Ni2AgCuAl2 [Amm2], +3.6% biaxial strain in the (001) plane, other dimensions held
functional: DFT-PBEsol
avg. NN distance rNN: 2.481 angstrom
shortest Al–neighbor distance in the first coordination shell: 2.459 angstrom
longest Al–neighbour distance in the first coordination sphere: 3.201 angstrom

NaAu₂ [Fd3̄m], same cell size and shape as Au₂Bi
functional: DFT-PBEsol
avg. NN distance rNN: 2.970 angstrom
avg. NN distance at the Na site (16 neighbors): 3.329 angstrom

LiYSi [P6̄2m], same cell size and shape as YAgSi
functional: DFT-PBEsol
avg. NN distance rNN: 2.753 angstrom
avg. NN distance at the Li site (12 neighbors): 2.986 angstrom

Ta₅Ge₃ [I4/mcm], [110] axis strained by +1%, remaining dimensions unchanged
functional: DFT-PBE
avg. NN distance rNN: 2.657 angstrom
shortest Ge–neighbor distance in the first coordination shell: 2.584 angstrom
longest Ge–neighbour distance in the first coordination sphere: 3.025 angstrom

CuAu-ordered Al₀.₅Ga₀.₅As [P4̄m2], +3% equibiaxial strain in (110), other strain components zero
functional: DFT-PBE
avg. NN distance rNN: 2.532 angstrom
shortest Ga–neighbor distance in the first coordination shell: 2.542 angstrom
longest Ga–neighbour distance in the first coordination sphere: 2.542 angstrom

Ag₂S [Cmcm], [100] axis strained by +3%, remaining dimensions unchanged
functional: DFT-PBEsol
avg. NN distance rNN: 2.430 angstrom
shortest Ag–neighbor distance in the first coordination shell: 2.385 angstrom
longest Ag–neighbour distance in the first coordination sphere: 2.687 angstrom

ordered WTe₀.₇₅S₁.₂₅, isolated sheet, under an in-plane biaxial strain of +0.75%
functional: DFT-PBEsol
avg. NN distance rNN: 2.491 angstrom
thickness excluding van der Waals radii: 3.468 angstrom
shortest W–neighbor distance in the first coordination shell: 2.372 angstrom
longest W–neighbour distance in the first coordination sphere: 2.825 angstrom

AuCu3Sn4 [P-3m1], +2.4% shear strain between [11-20] and [1-100]
functional: DFT-PBE
avg. NN distance rNN: 2.652 angstrom
shortest Au–neighbor distance in the first coordination shell: 2.708 angstrom
longest Au–neighbour distance in the first coordination sphere: 2.866 angstrom

BiAgS₂ [R3̄m], same cell size and shape as AgBiSe₂
functional: DFT-PBE
avg. NN distance rNN: 2.929 angstrom
avg. NN distance at the S site (6 neighbors): 2.934 angstrom

Ti₂CaBaO₆ [P4/mmm], [110] axis strained by +1.6%, remaining dimensions unchanged
functional: DFT-r2SCAN
avg. NN distance rNN: 2.114 angstrom
shortest Ba–neighbor distance in the first coordination shell: 2.779 angstrom
longest Ba–neighbour distance in the first coordination sphere: 2.865 angstrom

Sn₂GeSe₃ [P3̄m1], under +1.5% shear between [112̄0] and [0001]
functional: DFT-PBE
avg. NN distance rNN: 2.924 angstrom
shortest Sn–neighbor distance in the first coordination shell: 2.989 angstrom
longest Sn–neighbour distance in the first coordination sphere: 3.030 angstrom

Zn₂CdO₃ [Cm], [100] axis strained by +3%, remaining dimensions unchanged
functional: DFT-PBEsol
avg. NN distance rNN: 2.020 angstrom
shortest Zn–neighbor distance in the first coordination shell: 1.965 angstrom
longest Zn–neighbour distance in the first coordination sphere: 2.047 angstrom

Ni₂Pd₂GeSi₃ [Pm], [001] axis strained by +1.5%, remaining dimensions unchanged
functional: DFT-PBE
avg. NN distance rNN: 2.368 angstrom
shortest Ge–neighbor distance in the first coordination shell: 2.436 angstrom
longest Ge–neighbour distance in the first coordination sphere: 2.697 angstrom

InAgLa₆ [P6̄m2], same cell size and shape as Eu₆AgIn
functional: DFT-PBEsol
avg. NN distance rNN: 3.311 angstrom
avg. NN distance at the La site (12 neighbors): 3.523 angstrom

EuSnN2 [P3m1], +1.6% biaxial strain in the (0001) plane, other dimensions held
functional: DFT-PBE
avg. NN distance rNN: 2.190 angstrom
shortest N–neighbor distance in the first coordination shell: 2.065 angstrom
longest N–neighbour distance in the first coordination sphere: 2.543 angstrom

WMoSe4, sheet
functional: DFT-PBEsol
avg. NN distance rNN: 2.520 angstrom
thickness excluding van der Waals radii: 3.339 angstrom
lattice constant a: 3.272 angstrom
lattice constant b: 5.667 angstrom
avg. NN distance at the Se site (3 neighbors): 2.521 angstrom